anatase hafnium oxide by DFT-PBE (remark: doubtful: it includes the strain energy of another functional's geometry) → relative energy (fluorite-type polymorph taken as zero) -80.62 meV atom⁻¹
cubic CoCu₃ (Pm3̄m) by DFT-PBE → volume 11.8 Å^3/atom
tetragonal NaLaHf₂O₆ (P4/mmm), in the NaLaTi₂O₆ lattice by TPSS → electron band mass 0.51 m_0
tetragonal zirconium diselenide (I4₁/amd) by r2SCAN+D3(BJ) → density 5.257 g/cm³, ⟨d_NN⟩ 2.660 Å, cell parameter a 5.319 Å, c-axis length 11.13 Å, minimum Zr–neighbor distance d_min 2.660 Å [experimental value: ZrSe2 (hexagonal, P-3m1): density 5.48 g/cm³]
TaNbN2 (Imm2), +0.8% biaxial strain in the (001) plane by DFT-PBE → average DOS within approximately ±0.2 eV of the Fermi level 0.056 states/eV per atom, ΔE vs. the undeformed cell 3.149 meV atom⁻¹, average in-plane stress (tensile positive) 5.776 GPa
L12 ZrIr3 (Pm-3m), +1% biaxial strain in the (001) plane by DFT-PBE (remark: doubtful: differences from other cells or methods may come from unequal k-meshes, smearings or other settings) → lowest optical phonon frequency at Γ (imaginary shown as negative) 129.6 1/cm
zinc-blende InP (F-43m) by GW (G0W0@PBE) → calculated minimum direct band gap 0.923 eV [experimental value: band gap 1.35 eV (300 K)]
4H-germanium (P6₃/mmc), under biaxial strain of -4.5% in the (0001) plane by PBE0 → calculated minimum direct band gap 1.194 eV
trigonal Ti₂HfCN₂ (P3m1), under biaxial strain of -4.5% in the (112̄0) plane by DFT-PBEsol → average DOS within approximately ±0.2 eV of the Fermi level 0.313 states/eV per atom, ΔE vs. the undeformed cell 85.55 meV atom⁻¹, average in-plane stress (tensile positive) -31.38 GPa
Rb3Na2Br5 (I4/mmm) by PET-MAD-S 1.6 (machine-learned potential) → volume 35.9 Å^3/atom
orthorhombic MoGa₄ (Immm) by DFT-PBEsol (remark: doubtful) → average DOS within approximately ±0.2 eV of the Fermi level 0.252 states/eV per atom
tetragonal CoCuAl (I4mm) by DFT-PBEsol → ab-plane ρ × λ 12.29 10⁻¹⁶ Ω m², c-axis resistivity scaling figure of merit (ρ_0λ) 11.01 10⁻¹⁶ Ω m², Poisson's ratio (Voigt–Reuss–Hill average) 0.300, longitudinal sound velocity v_l (polycrystalline) 6.253 km s⁻¹, polycrystalline shear wave velocity 3.341 km s⁻¹, Debye temperature from elastic constants 491.8 K
BiSb₅Se₉, nanosheet, ε_yy = +2.4%, other strain components zero, y in-plane and ⊥ shortest lattice vector by HSE06@PBE → calculated energy band gap 0.87 eV
HfSnO4 (Pmma) by DFT (LDA) → hole effective mass (harmonic mean over directions) 3.796 m_0
rhombohedral Cd₄Zn₃SeTe₆ (R3m) by DFT-PBE → electron band mass 0.06 m_0
TbYAl4 (P6/mmm), -2.4% biaxial strain in the (11-20) plane by MACE-MPA-0 (machine-learned potential) → volume 20.1 Å^3/atom